Within r2SCAN, Al₅Si (space group Cmmm) is found to have an atomic volume of 15.5 Å^3/atom.
Within r2SCAN, the (110) orthorhombic beryllium silicon nitride surface (remark: may be polar) is found to have a surface energy of 2.73 J/m².
La3InS6 (space group R-3) was studied in r2SCAN+rVV10, where its calculated minimum vertical gap between the valence and conduction bands equals 2.36 eV.
AgScO₂ (space group P6₃/mmc) was studied in Boltzmann equation in r2SCAN, where its relative coherence contribution to the lattice thermal conductivity at 300 K (BTE, r2SCAN) equals 0.78 %, its lattice thermal conductivity anisotropy ratio κ_max/κ_min at 300 K (BTE, r2SCAN) equals 1.62, its smallest eigenvalue of the κL tensor at 300 K (r2SCAN-BTE) equals 20.76 W m-1 K-1, its r2SCAN Boltzmann-equation mean phonon linewidth relative to frequency at 300 K equals 2.88 % and its r2SCAN direction-averaged lattice thermal conductivity κL at 300 K equals 25.0 W m-1 K-1.
Within r2SCAN, Lu2ZrO5 (space group C2/m) is found to have a volumetric mass density of 8.19 g cm⁻³, an energy relative to competing phases of 56 meV/atom and a crystal binding energy relative to isolated atoms of 7.34 eV atom⁻¹.
Within Boltzmann equation in r2SCAN, BaLaCuS₃ (space group Pnma) (temperature: 300) is found to have an average lattice thermal conductivity at 300 K from the Boltzmann transport equation with r2SCAN of 1.91 W m-1 K-1, a smallest eigenvalue of the κL tensor at 300 K (r2SCAN-BTE) of 1.70 W m-1 K-1, a lattice thermal conductivity anisotropy ratio κ_max/κ_min at 300 K (BTE, r2SCAN) of 1.32, a mean phonon Γ/ω (r2SCAN, 300 K) of 3.7 % and a relative coherence contribution to the lattice thermal conductivity at 300 K (r2SCAN) of 11.72 %.
Within Meep, on r2SCAN+U with the gap of HSE06, α-MnMoO4-type chromium vanadate is found to have a WGP extinction ratio at 248 nm of 21.3 dB and a wire-grid polarizer transmittance at 248 nm of 51 %.
Cd₃InAlO₆ (space group R3m) was studied in r2SCAN, where its r2SCAN phonon thermal conductivity in the a direction at 300 K from Boltzmann transport theory equals 8.48 W m-1 K-1, its b-axis κl at T = 300 K obtained by solving the BTE with the r²SCAN functional equals 8.48 W m-1 K-1, its c-axis lattice thermal conductivity at 300 K from the Boltzmann transport equation with r2SCAN equals 2.43 W m-1 K-1, its r2SCAN BTE mean free path Λ50 at 50% thermal conductivity accumulation at 300 K equals 20.1 nm, its average LTC at 300 K excluding isotope scattering, from r2SCAN Boltzmann transport calculations equals 6.54 W m-1 K-1 and its fractional four-phonon contribution to the inverse lifetime of heat-carrying phonons at 300 K from Boltzmann transport theory at the r2SCAN level equals 11.9 %.
Within r2SCAN, cubic ruthenium ditelluride is found to have a max. principal κL (300 K, BTE, r2SCAN) of 16.97 W m-1 K-1 and a κL(isotopically pure)/κL(natural) − 1 (r2SCAN, 300 K) of 13.7 %.
Within G₀W₀@HSE06 with spin-orbit coupling, B1 zirconium carbide is found to have an E_inv (G0W0, negative for inverted bands) of -1.71 eV and an energy margin of the topological classification (G0W0) of 0.15 eV.
Ca2Ni3O8 (space group C2/m) was studied in AMSET without the carriers' screening of phonons (r2SCAN's bands fitted to HSE06's, with spin-orbit coupling), where its relative contribution of polar optical phonons to hole scattering in the pure crystal at 600 K equals 97 %, its thermoelectric power factor (PF) anisotropy ratio, best/worst axis, with hole doping optimized for the best axis (AMSET, T = 600 K) equals 4.5, its maximum p-type power factor along the best axis at 600 K from AMSET equals 5.0 μW/(cm K²), its AMSET electrical conductivity at 600 K for a hole concentration of 10¹⁹ cm⁻³ equals 2 S/cm and its μh (p = 10¹⁹ cm⁻³, 600 K, AMSET) equals 1 cm² V⁻¹ s⁻¹.
SrAl₂Se₄ (space group Cccm) was studied in AMSET (on r2SCAN's bands), where its photodiode electron mobility μn equals 25.0 cm² V⁻¹ s⁻¹ and its μh (photodiode) equals 9.5 cm² V⁻¹ s⁻¹.
Within r2SCAN+rVV10, the (110) surface of Fe2C (space group Pnnm) is found to have a surface energy of 2.35 J/m².
Within r2SCAN, the (010) Ag₂ZnSiSe₄ surface (space group Pc) is found to have a surface energy of 0.20 J/m².
Within r2SCAN with independent particles and HSE06's gap, at long wavelengths, BaAl₂Sb₂O₇ (space group R32) (gap: HSE06, wavelength: 589, thickness: 500) is found to have a zero-frequency IPA refractive index n(0) of 1.81 and an IPA birefringence Δn(0) in the static limit of 0.086.
Ba4Sn2Bi5 (space group P2/m) was studied in r2SCAN, where its atomic volume equals 38.3 Å^3/atom.
Within r2SCAN, CsPb₁₂ (space group R-3) is found to have a formation energy from the elements of -0.01 eV atom⁻¹.
Within r2SCAN+rVV10, orthorhombic zinc tin nitride (space group Pna2₁) is found to have a calculated minimum vertical gap between the valence and conduction bands of 0.52 eV.
Mg₃Mn₂O₇ (space group Cmc2₁) was studied in r2SCAN+U, where its maximum magnetic moment on an individual atom equals 2.60 μ_B, its magnetization equals 0.62 T and its energy by which FM order is favored over the best competing order equals 2 meV per magnetic atom.
Within Boltzmann equation in the hybrid HSE06, Sc₂SiS (space group Cmcm) (remark: without scattering by electrons; metallic, and in good metals electrons carry most of the heat; the lattice part leaves out scattering by electrons, so may be too high) is found to have an electronic part of the thermal conductivity (WF law, r2SCAN, 300 K) of 19.00 W m-1 K-1, a κL,max/κL,min (HSE06, 300 K) of 2.39, a smallest eigenvalue of the HSE06 κl tensor at 300 K of 8.94 W m-1 K-1 and a direction-averaged lattice thermal conductivity κ_lat at 300 K from the HSE06 phonon BTE of 16.61 W m-1 K-1.
Within r2SCAN, the (10-10) Pd₄Cu₃Al₂ surface (space group P-3m1) is found to have a vacuum work function of 4.60 eV.
Within r2SCAN+U+rVV10, Ti₃GeO₈ (space group Cmmm) is found to have a net magnetization of 0.00 μB per atom.
Within r2SCAN0, double perovskite Ba₂LuSbO₆ is found to have a static dielectric constant of 18.5.
the (100) LaCu₂In₂ surface (space group P4/nmm) was studied in r2SCAN+rVV10, where its vacuum work function equals 3.98 eV.
Within PBEsol, the (221) cubic perovskite barium bismuthate surface is found to have a surface energy of 0.54 J/m².
MgCd2Se3 (space group Cmc21) was studied in r2SCAN, where its calculated minimum vertical gap between the valence and conduction bands equals 1.83 eV.
Within r2SCAN, Pb2PtO4 (space group Pbam) is found to have a formation energy from the elements of -1.02 eV atom⁻¹.
Ba2YNi3O7 (space group Pmmm) was studied in r2SCAN, where its volumetric mass density equals 6.42 g cm⁻³, its energy relative to competing phases equals 63 meV/atom, its crystal binding energy relative to isolated atoms equals 5.42 eV atom⁻¹ and its total DOS at the Fermi energy equals 0.13 per eV per atom.
Within r2SCAN, the (010) Nb₂VC₂ surface (space group C2/m) is found to have a surface energy of 2.13 J/m².
Hf5Sn3O (space group P63/mcm) was studied in r2SCAN, where its width of the hyperbolic energy window equals 0.00 eV, its chroma C* equals 3, its CIELAB L* equals 76, its colour coordinate a* equals -1, its color coordinate b* equals 3 and its lowest plasma energy ħω_p over all polarisations equals 2.46 eV.
Within r2SCAN+rVV10, Y₄AgHg₃ (space group I4/mmm) is found to have a net magnetization of 0.00 μB per atom.
Within HSE06, KGdThTe6 (space group Amm2) is found to have a calculated band gap of 0.42 eV.